Calculated properties

[r2SCAN] TiN(111)/amorphous HfO2/TiN(111) structure with its oxygen content raised by 5.2 atoms per nm², interface 1 (remark: one small model of the interface): electrode/dielectric interfacial bond density, Ti (electrode) to O (oxide) = 38.7 per nm², mean electrode-to-oxide Ti-O bond length = 2.18 Å
[r2SCAN] a stack of monoclinic ZrO2(010) between TiN(001) electrodes with 5.5 more O per nm², interface 2 (remark: one small model of the interface): electrode/dielectric interfacial bond density, Ti (electrode) to O (oxide) = 14.8 per nm², mean electrode-to-oxide Ti-O bond length = 1.94 Å